Crystal  Space group  Theory  Cell length a [Å]  b lattice parameter [Å]  Lattice parameter c [Å]  Density [g/cm3]  Mean nearest-neighbor separation [Å]  Minimum first-shell coordination distance d_min of Hf [Å]
Hf3InP  Cmcm  r²SCAN  3.591  11.86  9.735  10.92  2.590  2.479